First-principles data

When C-site O (site 1 of 2) in TaNb<sub>2</sub>C<sub>3</sub> (C2/m) (1-in-18 replacement) is calculated with DFT-r2SCAN (remark: doubtful), the substitution energy is -2.80 eV.

When Ta<sub>2</sub>NbVN<sub>4</sub> (P-6m2) is calculated with DFT-HSE06, the calculated E<sub>LUMO</sub> − E<sub>HOMO</sub> is 0.000 eV.

We ran DFT-HSE06 on N-site C (site 8 of 8) in ordered In<sub>0.5</sub>Ga<sub>0.5</sub>N (Cm) (1-in-16 replacement) (remark: doubtful: a missing or small moment may come from starting with too little spin, or none) and found that its substitution energy is 3.58 eV.

When neutral interstitial Ga in Ga<sub>3</sub>Al<sub>5</sub>PAs<sub>7</sub> (Pm) (32 atoms per supercell) is calculated with OFR2, the calculated largest gap near E<sub>F</sub> is 0.965 eV and the calculated E<sub>LUMO</sub> − E<sub>HOMO</sub> is 0.000 eV.

When Sc<sub>4</sub>PN<sub>3</sub> (Pm-3m) is calculated with DFT-PBEsol, the Θ<sub>D</sub> (elastic) is 768.1 K.

When a neutral Cs vacancy in CsNaPtAs<sub>2</sub> (C2/c) (30 atoms per supercell) is calculated with DFT-HSE06, the calculated largest gap near E<sub>F</sub> is 1.381 eV and the calculated E<sub>LUMO</sub> − E<sub>HOMO</sub> is 0.000 eV.

When a neutral Al vacancy (next to 4 Al, 4 Ni and 4 Ti) in Ti<sub>2</sub>TaNi<sub>2</sub>Al<sub>5</sub> (P4/mbm) (40 atoms per supercell) is calculated with DFT-r2SCAN, the average outward breathing displacement of the defect's nearest neighbours is -0.056 Å and the maximum host-atom displacement is 0.264 Å.

We ran DFT-r2SCAN on MoCr4 (I4/m) and found that its E<sub>form</sub> is 0.28 eV atom⁻¹.